{"formula": "CaZnMg2O4", "sg": "Pmm2", "xc": "MS-PBEl", "excess enthalpy over a mechanical mixture of Pmmn CaMgO2 and Pmmn ZnMgO2 [meV per atom]": 31.33}